Simulation summary

At the PET-MAD-S 1.6 (machine-learned potential) level, a VMoN₂(112̄0) slab (P6̄m2) (d_slab = 8.5 Å) shows a γ_surf of 2.87 J m⁻². At the PBE level, the (010) surface of NiSi (Pmmn) (11.5 Å film) (remark: doubtful: it includes the strain energy of another functional's geometry) shows a γ_surf of 1.60 J m⁻². At the r2SCAN level, the (010) surface of Ga2AlN3 (Imm2) (9.5 Å film) (remark: doubtful: it includes the strain energy of another functional's geometry) shows a γ_surf of 2.12 J m⁻². According to LAK, the (110) surface of HfSiTe4 (Cmc21) (11.4 Å film) (remark: doubtful: it includes the strain energy of another functional's geometry) has a γ_surf of 0.56 J m⁻². At the PBE level, a Ti₃MoN₂(010) slab (Imm2) (d_slab = 6.3 Å) shows a γ_surf of 1.88 J m⁻². At the rSCAN level, an AgIn(112̄0) slab (P3m1) (d_slab = 9.4 Å) (remark: doubtful: it includes the strain energy of another functional's geometry) shows a γ_surf of 0.45 J m⁻². According to PBEsol, the (100) surface of MgSc2Ga2 (P4/mbm) (14.5 Å film) has a γ_surf of 1.58 J m⁻². According to MACE-MPA-0 (machine-learned potential), an Al₃NPAs(010) slab (Imm2) (d_slab = 3.7 Å) has a γ_surf of 0.60 J m⁻². According to PET-OMat-S (machine-learned potential), a K₂PdC₂(112̄0) slab (P3̄m1) (d_slab = 10.4 Å) has a γ_surf of 0.29 J m⁻². At the LDA level, a TiTaAl₄(010) slab (Amm2) (d_slab = 7.7 Å) shows a γ_surf of 2.02 J m⁻². At the LDA level, a CaB₆(110) slab (Pm3̄m) (d_slab = 5.9 Å) (remark: doubtful: it includes the strain energy of another functional's geometry) shows a γ_surf of 3.16 J m⁻². According to r2SCAN, a RuCoGeSi(100) slab (P2₁) (d_slab = 9.3 Å) (remark: doubtful: it includes the strain energy of another functional's geometry) has a γ_surf of 1.86 J m⁻².